Calculated properties

[SevenNet-0 (machine-learned potential)] tetragonal Ti4Ru (I4/m, #87): lowest optical-branch frequency at the BZ center (negative for an imaginary mode) = 85.88 cm⁻¹